1. Y2Sc3In2N7 (space group R3m, #160): PET-OMat-S (machine-learned potential) volume 12.8 Å³/atom